monoclinic LaSbTe (space group P2₁/m)
functional: HSE06 with spin-orbit coupling
bandgap calculated using HSE06 with SOC: 0.00 eV
topological energy gap from the HSE06 hybrid functional: 0.00 eV

monoclinic AlLiSi₇P₂ (space group P2₁/m), temperature: 300
functional: Boltzmann equation in PET-MAD, on a structure that the potential relaxed and DFT didn't
isotropic average of the lattice thermal conductivity κ_l at 300 K from MLP-based BTE calculations: 3.59 W m⁻¹ K⁻¹
largest principal value of the lattice thermal conductivity tensor at 300 K (machine learning interatomic potential, phonon BTE): 4.98 W m⁻¹ K⁻¹
min. principal κ_L (300 K, BTE, MLIP): 1.27 W m⁻¹ K⁻¹
ratio of κ_L along the most conductive direction to that along the least conductive at 300 K (Boltzmann transport, ML interatomic potential): 3.92
κ_L,avg (300 K, isotopically pure, BTE, MLIP): 3.67 W m⁻¹ K⁻¹
phonon ⟨Γ/ω⟩ at 300 K (MLIP, BTE): 3.74 %

tetragonal GeTeS (space group I4₁/acd), temperature: 300, mass of: S, mass: 127.6
functional: Boltzmann equation in PET-MAD, on a structure that the potential relaxed and DFT didn't, with S's mass set to 127.6
average lattice thermal conductivity at 300 K from the Boltzmann transport equation (machine-learned potential, mass of one element changed): 0.33 W m⁻¹ K⁻¹
maximum directional κ_lat at T = 300 K from the phonon BTE with an ML potential and an artificial mass for one element: 0.39 W m⁻¹ K⁻¹
phonon thermal conductivity κ_ph in the lowest-κ direction at 300 K, from the Boltzmann equation with an ML potential and a modified mass for one element: 0.30 W m⁻¹ K⁻¹
κ_L,max/κ_L,min at 300 K with the mass of one element altered (MLIP, BTE): 1.32
isotopically pure κ_lat at 300 K (orientational average, phonon BTE, machine-learned force field, mass substitution on one element): 0.34 W m⁻¹ K⁻¹
mean frequency-normalised phonon broadening at 300 K from Boltzmann transport using an ML force field with one element's atomic mass artificially changed: 2.33 %

orthorhombic ScAsTe₃ (space group Pnma), temperature: 600, bands: hse06, carriers: holes, doping: 19
functional: perturbation theory (r2SCAN)
optical dielectric constant (AMSET input): 14.4

monoclinic GaInTeSe₄ (space group Cc)
functional: DFT (r2SCAN)
crystal density: 4.91 g/cm^3
formation energy ΔE_cp relative to the most competing phases: 71 meV/atom
cohesive energy E_c: 2.95 eV atom⁻¹

rhombohedral Mg₂Ba₄B₃C₉O₁₅N₉ (space group R3)
functional: DFT (r2SCAN)
high-frequency dielectric constant ε_∞ (r2SCAN): 3.15

orthorhombic IrTeSe (space group Pnma)
functional: r2SCAN+rVV10
V/N: 22.3 A^3/atom

hexagonal InNdO₃ (space group P6₃cm), gap: G0W0
functional: derived from HSE06, and from the Bethe-Salpeter equation (on r2SCAN's bands, from G0W0's gap), with any spin-orbit correction
E_opt (lowest bright exciton, with any SOC correction): 3.94 eV